DFT results

Zn4FeSc2Ge2 (I4/mmm, tetragonal) was studied in LAK, where its density of states within about 0.2 eV of the Fermi level equals 0.335 states/eV per atom, its spin polarisation near the Fermi level equals -7.28 % and its largest spin moment on one atom equals 2.688 μB.